DFT results

corundum (alumina), (N<sub>O</sub> + Ge<sub>Al</sub>) complex, charge +1, spin 1/2, about C1 symmetry, nucleus: O with 4 Al at 1.86 to 2.05 Å, 2.7 Å from the atom with the most spin, mean of 2 alike / HSE06 hybrid DFT / net p spin on the atom (in its PAW sphere) 0.035 electrons
monoclinic ZrO2 (P21/c), Li on Zr's site, charge -2, spin 1/2, about C1 symmetry, nucleus: O with 2 Zr at 2.17 to 2.23 Å and 1 Li at 2.18 Å, with the most spin / HSE06 hybrid DFT (remark: this charge is never the stable one) / net p spin on the atom (in its PAW sphere) 0.701 electrons
monoclinic HfO2 (P21/c), W on Hf's site next to a vacancy of O, charge -1, spin 3/2, on the O site with 3 Hf at a mean 2.08 Å, about C1 symmetry, nucleus: O with 1 W at 2.02 Å and 2 Hf at 2.02 to 2.09 Å, 2.02 Å from the atom with the most spin / HSE06 hybrid DFT / net p spin on the atom (in its PAW sphere) 0.025 electrons
alpha-quartz silica, (K<sub>i</sub> + C<sub>O</sub>) complex, charge 0, spin 1/2, about C1 symmetry, nucleus: O with 2 Si at 1.61 to 1.62 Å, 2.78 Å from the atom with the most spin / HSE06 hybrid DFT / net p spin on the atom (in its PAW sphere) 0.023 electrons
rutile germanium dioxide, (Si<sub>Ge</sub> + Ga<sub>Ge</sub>) complex, charge +1, spin 1, about Cs symmetry, nucleus: O with 3 Ge at 1.89 to 1.90 Å, 2.64 Å from the atom with the most spin, mean of 2 alike / HSE06 hybrid DFT / net p spin on the atom (in its PAW sphere) 0.026 electrons